ωB97M-V/SMD//B3LYP-D4 predicts that oxidation by aqueous peracetic acid (PAA) of the Ge–Ge bond in germanium modeled as a GeH(GeH3)2–GeH3 cluster (3 further explicit waters, etchant at 1 mol/L, one-step oxidation) (remark: this method missed its lab check; probably too high, as this functional overestimates saddles with a long O-O bond) has a Gibbs energy of the transition state relative to the separated reactants (2 Ge-O bonds form, Ge-Ge breaks and O-O breaks, 25 °C) of 148.7 kJ/mol.
ωB97M-V/SMD//B3LYP-D4 gives the aqueous oxidation of the Si-Si bond of SiH2(SiH3)-SiH3 (a cluster model of silicon) by H2O2 with H3O⁺ (3 further explicit waters, etchant at 1 mol/L, its parts already together, one-step oxidation) (remark: this method missed its lab check; probably too high, as this functional overestimates saddles with a long O-O bond) a Gibbs energy of the transition state relative to the separated reactants (2 Si-O bonds form, Si-Si breaks, O-O breaks and 2 H transfers, 25 °C) of 140.3 kJ/mol.
ωB97M-V/SMD//B3LYP-D4 gives the aqueous oxidation of the Ge-Ge bond of GeH(GeH3)(SiH3)-GeH3 (a cluster model of SiGe) by peracetic acid (3 further explicit waters, etchant at 1 mol/L, one-step oxidation) (remark: this method missed its lab check; probably too high, as this functional overestimates saddles with a long O-O bond) a Gibbs energy of the transition state relative to the separated reactants (2 Ge-O bonds form, Ge-Ge breaks and O-O breaks, 25 °C) of 154.0 kJ/mol.
ωB97M-V/SMD//B3LYP-D4 predicts that Ge-H oxidation of the Ge model cluster GeH(GeH3)2-H by HO2⁻(aq) (1 further explicit water, etchant at 1 mol/L, one-step oxidation) (remark: this method missed its lab check; probably too high, as this functional overestimates saddles with a long O-O bond; with so few waters the separated reactants lie too high, so the etchant seems too reactive) has a Gibbs energy of the transition state relative to the separated reactants (Ge-O forms, H-O forms, Ge-H breaks and O-O breaks, 25 °C) of 128.7 kJ/mol.
ωB97M-V/SMD//B3LYP-D4 predicts that acidic Sn–N hydrolysis of Sn(OH)3-NHSn(OH)3 (oxidized Sn nitride surface cluster) with H3O⁺(aq) (3 further explicit waters, etchant at 1 mol/L, hydrolysis) (remark: this method missed its lab check; no saddle was found, so a constrained structure stands in for it; includes the metal's uptake of water; the metal may hold too few waters; forms with a further bridge, which can be much lower, were left out) has a Gibbs energy of the transition state relative to the separated reactants (Sn-N breaks, 25 °C) of -43.0 kJ/mol.
ωB97M-V/SMD//B3LYP-D4 predicts that aqueous Ge-Te scission with HBr as the etching species (GeH2(OH)-TeGeH3 cluster for GeTe) (3 further explicit waters, etchant at 1 mol/L, its parts already together, direct path with no adduct) (remark: this method missed its lab check; the vibrations don't confirm a saddle) has a Gibbs energy of the transition state relative to the separated reactants (Ge-Br forms and Ge-Te breaks, 25 °C) of 62.2 kJ/mol.
ωB97M-V/SMD//B3LYP-D4 predicts that the aqueous oxidation of the Si-H bond of Si(BH3⁻)(SiH3)(OH)-H (a cluster model of silicon with boron) by H2O2 (3 further explicit waters, etchant at 1 mol/L, one-step oxidation) (remark: this method missed its lab check; probably too high, as this functional overestimates saddles with a long O-O bond) has a Gibbs energy of the transition state relative to the separated reactants (Si-O forms, H-O forms, Si-H breaks, O-O breaks and 4 H transfers, 25 °C) of 142.7 kJ/mol.
ωB97M-V/C-PCM//B3LYP-D4 predicts that the aqueous cleavage of the Y-O bond of Y(OH)2(H2O)-OY(OH)2(H2O) (a cluster model of Y2O3) by water (3 further explicit waters, in pure water, hydrolysis) (remark: this method missed its lab check; in ωB97M-V/SMD it lies below a neighboring minimum, so is no barrier from that side; includes the metal's uptake of water; the metal may hold too few waters; forms with a further bridge, which can be much lower, were left out) has a Gibbs energy of the transition state relative to the separated reactants (Y-O breaks, 25 °C) of -30.9 kJ/mol.
ωB97M-V/SMD//B3LYP-D4 gives the aqueous oxidation of the Ge-Ge bond of GeH2(GeH3)-GeH3 (a cluster model of germanium) by H2O2 with F⁻ (3 further explicit waters, etchant at 1 mol/L, its parts already together, one-step oxidation) (remark: this method missed its lab check; probably too high, as this functional overestimates saddles with a long O-O bond) a Gibbs energy of the transition state relative to the separated reactants (2 Ge-O bonds form, Ge-Ge breaks, O-O breaks and 2 H transfers, 25 °C) of 171.9 kJ/mol.
ωB97M-V/SMD//B3LYP-D4 gives the wet chemical oxidation of the In-As bond in InAs (cluster model InCl2(H2O)-AsH2) by aqueous Br2 (3 further explicit waters, etchant at 1 mol/L, one-step oxidation) (remark: this method missed its lab check; no saddle was found, so a constrained structure stands in for it; in ωB97M-V/SMD it lies below a neighboring minimum, so is no barrier from that side; includes the metal's uptake of water; the metal may hold too few waters) a Gibbs energy of the transition state relative to the separated reactants (In-Br forms, As-Br forms, In-As breaks and Br-Br breaks, 25 °C) of 14.9 kJ/mol.
ωB97M-V/SMD//B3LYP-D4 gives acidic Nb–N hydrolysis of NbO(OH)2-NHNbO(OH)2 (oxidized Nb nitride surface cluster) with H3O⁺(aq) (3 further explicit waters, etchant at 1 mol/L, hydrolysis) (remark: this method missed its lab check; no saddle was found, so a constrained structure stands in for it; includes the metal's uptake of water; the metal may hold too few waters; forms with a further bridge, which can be much lower, were left out) a Gibbs energy of the transition state relative to the separated reactants (Nb-N breaks, 25 °C) of -33.3 kJ/mol.
ωB97M-V/SMD//B3LYP-D4 gives the aqueous oxidation of the Ge-Ge bond of GeH3-GeH3 (a cluster model of germanium) by peracetic acid (3 further explicit waters, etchant at 1 mol/L, one-step oxidation) (remark: this method missed its lab check; probably too high, as this functional overestimates saddles with a long O-O bond) a Gibbs energy of the transition state relative to the separated reactants (2 Ge-O bonds form, Ge-Ge breaks and O-O breaks, 25 °C) of 156.3 kJ/mol.
ωB97M-V/C-PCM//B3LYP-D4 gives oxidative attack by aqueous H2O2 on the Ge–H bond of the Ge model cluster GeH2(GeH3)-H (3 further explicit waters, etchant at 1 mol/L, one-step oxidation) (remark: this method missed its lab check; probably too high, as this functional overestimates saddles with a long O-O bond) a Gibbs energy of the transition state relative to the separated reactants (Ge-O forms, H-O forms, Ge-H breaks, O-O breaks and 4 H transfers, 25 °C) of 180.4 kJ/mol.
LC-ωPBE-D3(BJ)/SMD//B3LYP-D4 predicts that hydrolysis of the Mo–O bond in the MoO3 cluster model MoO2(OH)-OMoO2OH by H2O in aqueous solution (3 further explicit waters, in pure water, hydrolysis) (remark: this method missed its lab check; in ωB97M-V/SMD it lies below a neighboring minimum, so is no barrier from that side; includes the metal's uptake of water; the metal may hold too few waters; forms with a further bridge, which can be much lower, were left out) has a Gibbs energy of the transition state relative to the separated reactants (Mo-O breaks, 25 °C) of 21.4 kJ/mol.
LC-ωPBE-D3(BJ)/SMD//B3LYP-D4 predicts that OH⁻ attack on SiH2(SiH3)–Cl (molecular model of silicon after a halogen etch) in water with rupture of the Si–Cl bond (3 further explicit waters, etchant at 1 mol/L, direct path with no adduct) (remark: this method missed its lab check; no saddle was found, so a constrained structure stands in for it; in ωB97M-V/SMD it lies below a neighboring minimum, so is no barrier from that side) has a Gibbs energy of the transition state relative to the separated reactants (Si-O forms, Si-Cl breaks and H transfer, 25 °C) of 29.9 kJ/mol.
ωB97M-V/SMD//B3LYP-D4 predicts that Ta–O bond scission in aqueous TaO(OH)2-OTaO(OH)2, a molecular model of Ta2O5, by H2O with the aid of NH3 (3 further explicit waters, etchant at 1 mol/L, hydrolysis) (remark: this method missed its lab check; in ωB97M-V/SMD it lies below a neighboring minimum, so is no barrier from that side; includes the metal's uptake of water; the metal may hold too few waters; forms with a further bridge, which can be much lower, were left out) has a Gibbs energy of the transition state relative to the separated reactants (Ta-O breaks, 25 °C) of -29.4 kJ/mol.